Crystal	Space group	Functional	Result
AgMg3Cl8	No. 12	r²SCAN+rVV10	4d-projected electron count per Ag site in the occupied bands 9.5; VBM-referenced center of mass of the occupied Ag 4d partial DOS -3.30 eV; 3p-projected electron count per Cl site in the occupied bands 5.7; VBM-referenced center of mass of the occupied Cl 3p partial DOS -2.44 eV
VMoSe4	No. 187	r²SCAN+rVV10	3d-projected electron count per V site in the occupied bands 3.8; VBM-referenced center of mass of the occupied V 3d partial DOS -2.41 eV; 4d-projected electron count per Mo site in the occupied bands 5.2; VBM-referenced center of mass of the occupied Mo 4d partial DOS -2.86 eV; 4p-projected electron count per Se site in the occupied bands 4.3; VBM-referenced center of mass of the occupied Se 4p partial DOS -3.32 eV